Computed values

Compound	Space group	System	Theory	Remark	Result
LuAuSi (lutetium gold silicide)	P-6m2	r2SCAN-relaxed structure	r2SCAN meta-GGA	-	ρλ along the a axis at constant λ 65.4 ×10⁻¹⁶ Ω m²; ρ₀λ product along c (constant mean free path approximation) 74.2 ×10⁻¹⁶ Ω m²; ρ_0λ from the directionally averaged conductivity in the constant-mean-free-path approximation 68.1 ×10⁻¹⁶ Ω m²
the reaction NH3* + I* → NH2* + HI* on Si-terminated hexagonal MoSi2(10-11)	-	-	harmonic transition-state theory on r²SCAN+rVV10//rev-vdW-DF2	the same calculation in rev-vdW-DF2 missed its lab check on barriers; the surface itself rearranges	log10 of the forward rate constant in s⁻¹ at 200 °C, per site at unit coverages -3.1; log10 of the forward rate constant in s⁻¹ at 300 °C, per site at unit coverages -0.3; log10 of the forward rate constant in s⁻¹ at 400 °C, per site at unit coverages 1.7
N loss from TiNCl3* to give TiCl3* and N* on N/Ti-terminated TiN(100)	-	-	RPBE//rev-vdW-DF2	this method puts whole depositions too far uphill	surface reaction energy ΔE, each adsorbate in its own cell 2.46 eV
AlN(10-10), with one NH2 on each top Al and one H on each top N	-	reaction N-H* + AlEt3 → N-AlEt2* + C2H6 (first ligand exchange), 0.93 nm² cell	rev-vdW-DF2//r²SCAN+rVV10	not checked against measurements	E_ads before reaction (negative = bound) -1.39 eV; energy of reaction between isolated reactants and isolated products -2.05 eV; ΔE_rxn from the separated reactants to the separated products, at the most favourable site found -2.42 eV; product-complex energy relative to the separated reactants (products adsorbed, not yet desorbed) -2.33 eV; ΔE_des of the gaseous product 0.29 eV